Calculated properties

1. amorphous InGaZnO4, Ga atom (bonded to 4 O; 2.66 Å from the defect) at interstitial H (charge -1; as a hydroxyl; nearest metals Ga at 2.3 Å, Ga at 2.4 Å, Ga at 2.7 Å, Zn at 2.7 Å and Zn at 2.7 Å): HSE06 on r2SCAN geometries (remark: such values missed their lab check; a learned potential made the glass; the structure isn't a minimum in HSE06; it may ionize in a larger cell; metals trap two of the electrons, and in HSE06 such forms are almost never as stable as charge +1; includes a lasting rearrangement of the glass) gallium-71 quadrupolar coupling C_Q 18.8 MHz